- monoclinic MnP4O12 (C2/c): r²SCAN+U average Bader charge of Mn 2.16 e, average Bader charge of P 3.86 e, average Bader charge of O -1.47 e
- tetragonal HfZr2Bi (I-4): r2SCAN meta-GGA average Bader charge of Hf 0.33 e, average Bader charge of Zr 0.70 e, average Bader charge of Bi -1.74 e
- monoclinic Na2UMoO6 (P2_1/c): r²SCAN+U average Bader charge of Na 0.89 e, average Bader charge of U 2.99 e, average Bader charge of Mo 2.43 e, average Bader charge of O -1.20 e
- Pt2NiGe (Fmmm): r2SCAN meta-GGA average Bader charge of Pt -0.47 e, average Bader charge of Ni 0.24 e, average Bader charge of Ge 0.71 e
- orthorhombic V3RuRh4 (Amm2): r2SCAN meta-GGA average Bader charge of V 1.11 e, average Bader charge of Ru -0.24 e, average Bader charge of Rh -0.77 e
- monoclinic Ba2Ag2CuZnF14 (C2/c): r²SCAN+U average Bader charge of Ag 1.56 e, average Bader charge of Ba 1.76 e, average Bader charge of Cu 1.46 e, average Bader charge of Zn 1.54 e, average Bader charge of F -0.69 e
- orthorhombic KAg2Cl3 (Cmcm): r²SCAN+rVV10 average Bader charge of K 0.85 e, average Bader charge of Ag 0.58 e, average Bader charge of Cl -0.67 e
- rhombohedral YPd4Al3 (R-3m): r2SCAN meta-GGA average Bader charge of Y 1.80 e, average Bader charge of Pd -1.76 e, average Bader charge of Al 1.75 e
- hexagonal BaPt (P6_3/mmc): r2SCAN meta-GGA average Bader charge of Ba 1.21 e, average Bader charge of Pt -1.21 e
- orthorhombic VMo2Cr3 (Cmmm): r2SCAN meta-GGA average Bader charge of V 0.63 e, average Bader charge of Mo -0.32 e, average Bader charge of Cr 0.00 e
- monoclinic TlCuMnCl5 (C2/c): r²SCAN+U+rVV10 average Bader charge of Tl 0.78 e, average Bader charge of Cu 0.97 e, average Bader charge of Mn 1.49 e, average Bader charge of Cl -0.65 e
- monoclinic NaMoO3F (P2_1/m): r2SCAN meta-GGA average Bader charge of Na 0.91 e, average Bader charge of Mo 2.82 e, average Bader charge of O -0.98 e, average Bader charge of F -0.80 e
- monoclinic Dy5Mo2O12 (C2): r²SCAN+U average Bader charge of Dy 2.21 e, average Bader charge of Mo 2.40 e, average Bader charge of O -1.32 e
- Sr3Cu2Sb4 (C2/m): r²SCAN+rVV10 average Bader charge of Sr 1.42 e, average Bader charge of Cu -0.24 e, average Bader charge of Sb -0.94 e
- monoclinic CsNa2Fe3(P2O7)2Cl (C2/c): r²SCAN+U average Bader charge of Cs 0.90 e, average Bader charge of Na 0.90 e, average Bader charge of Fe 1.53 e, average Bader charge of P 3.87 e, average Bader charge of O -1.57 e, average Bader charge of Cl -0.75 e
- orthorhombic Zr3TaRu4 (Pmmm): r2SCAN meta-GGA average Bader charge of Zr 1.55 e, average Bader charge of Ta 1.14 e, average Bader charge of Ru -1.45 e
- monoclinic Hg3GaBr (C2): r²SCAN+rVV10 average Bader charge of Hg -0.02 e, average Bader charge of Ga 0.63 e, average Bader charge of Br -0.58 e
- rhombohedral NaSmTe2 (R-3m): r²SCAN+rVV10 average Bader charge of Na 0.86 e, average Bader charge of Sm 1.77 e, average Bader charge of Te -1.31 e
- Ba2Pt4In3Sn (P-4m2): r2SCAN meta-GGA average Bader charge of Ba 1.33 e, average Bader charge of Pt -1.20 e, average Bader charge of In 0.57 e, average Bader charge of Sn 0.44 e
- orthorhombic YMn6Ge6 (Immm): r2SCAN meta-GGA average Bader charge of Y 1.62 e, average Bader charge of Mn 0.26 e, average Bader charge of Ge -0.53 e
- AgBiTeO6 (P-31c): r2SCAN meta-GGA average Bader charge of Ag 0.85 e, average Bader charge of Bi 2.56 e, average Bader charge of Te 3.32 e, average Bader charge of O -1.12 e
- orthorhombic ScCoAl3 (Pnma): r2SCAN meta-GGA average Bader charge of Sc 1.47 e, average Bader charge of Co -4.29 e, average Bader charge of Al 0.94 e
- tetragonal LaSc2Mg3 (P4/mmm): r2SCAN meta-GGA average Bader charge of La 0.47 e, average Bader charge of Sc 0.84 e, average Bader charge of Mg -0.72 e
- rhombohedral Cs2TlSbF6 (R3): r2SCAN meta-GGA average Bader charge of Cs 0.91 e, average Bader charge of Tl 0.84 e, average Bader charge of Sb 2.21 e, average Bader charge of F -0.81 e